We ran r2SCAN ΔSCF on r2SCAN+rVV10 geometries on a surface Hf atom (bonded to 6 O, and to C of the adsorbate; 0.9 Å below the adsorbate-free surface's top heavy atom) beside intact adsorbed ZnEt2 on bare monoclinic HfO2(-111) (coverage 0.76 per nm²) (remark: its lab check passed, but had no case like this; its calibration, in a metal, may not carry over; less sure for a transition metal in a compound) and found that its core-level Hf 4f7/2 binding energy (from the vacuum level of the adsorbate-free surface, calibrated to one measured line) is 21.59 eV.